{"formula": "monoclinic ordered Hf1.5Zr1.5N2O3", "sg": "No. 8", "case": "Si at the N position (site 4 of 4), substituted fraction x = 1/8", "xc": "DFT (PBEsol)", "remark": "doubtful: it includes the strain energy of another functional's geometry", "substitution energy [eV]": 6.13}
{"formula": "trigonal MoNbSSe3", "sg": "No. 156", "case": "Fe at the Mo position (next to 6 Se), substituted fraction x = 1/6", "xc": "r2SCAN+rVV10", "substitution energy [eV]": 2.71}
{"formula": "orthorhombic CLi", "sg": "No. 71", "case": "Ca at the Li position, 1-in-32 doping, with -1% equibiaxial strain parallel to (001)", "xc": "DFT (PBEsol)", "remark": "doubtful: it includes the strain energy of another functional's geometry", "substitution energy [eV]": 0.51}
{"formula": "monoclinic ordered Sn1.5Ge1.5N4", "sg": "No. 6", "case": "Al at the Sn position (site 2 of 3), substituted fraction x = 1/6", "xc": "DFT-LDA", "substitution energy [eV]": -2.20}
{"formula": "tetragonal ordered Si0.5Ge0.5", "sg": "No. 119", "case": "Al at the Si position (next to 2 Ge and 2 Si), substituted fraction x = 1/15", "xc": "DFT-LDA", "substitution energy [eV]": 0.57}
{"formula": "orthorhombic ordered Ge0.25Si0.75", "sg": "No. 38", "case": "As at the Ge position, 1-in-8 doping, with +0.75% equibiaxial strain parallel to (11-20)", "xc": "PET-OMAD-S (machine-learned potential)", "substitution energy [eV]": 0.30}
{"formula": "TiTaSi4", "sg": "F222", "case": "In substituting for Si (10-fold site), 1 in 24", "xc": "r2SCAN+SOC", "remark": "doubtful: it includes the strain energy of another functional's geometry", "substitution energy [eV]": 1.64}
{"formula": "hexagonal ordered W0.75Mo0.25SSe", "sg": "No. 187", "case": "As at the Se position (next to 3 Mo), substituted fraction x = 1/12", "xc": "PBE+D3(BJ)", "substitution energy [eV]": 1.53}
{"formula": "tetragonal Cu3SbSe4", "sg": "No. 121", "case": "I at the Se position, substituted fraction x = 1/16", "xc": "r2SCAN meta-GGA", "remark": "doubtful: it includes the strain energy of another functional's geometry", "substitution energy [eV]": 0.35}
{"formula": "TiFe", "sg": "Pm-3m", "case": "Ru substituting for Fe, 1 in 16", "xc": "DFT (PBEsol)", "substitution energy [eV]": -0.41}
{"formula": "cubic Co4NbTi", "sg": "No. 216", "case": "Sc at the Nb position, substituted fraction x = 1/4", "xc": "DFT (PBEsol)", "substitution energy [eV]": -0.40}
{"formula": "rhombohedral ordered GaP0.5As0.5", "sg": "No. 160", "case": "C at the As position (site 1 of 2), substituted fraction x = 1/8", "xc": "DFT (PBEsol)", "substitution energy [eV]": 2.38}
{"formula": "monoclinic ordered Ba0.5Sr0.5TiO3", "sg": "No. 8", "case": "Sc at the Ti position (site 1 of 2), substituted fraction x = 1/6", "xc": "DFT (PBEsol)", "substitution energy [eV]": 1.55}
{"formula": "trigonal Cd2HgSeTe2", "sg": "No. 156", "case": "As at the Se position, substituted fraction x = 1/4", "xc": "DFT (PBEsol)", "substitution energy [eV]": 1.61}
{"formula": "ordered GeS1.5Se0.5", "case": "P at the Se position in a sheet, substituted fraction x = 1/6", "xc": "PBE+D3", "remark": "doubtful", "substitution energy [eV]": 1.40}
{"formula": "tetragonal hafnium silicate", "sg": "No. 141", "case": "Sb at the Si position, substituted fraction x = 1/8", "xc": "DFT-LDA", "remark": "doubtful: it includes the strain energy of another functional's geometry", "substitution energy [eV]": 8.66}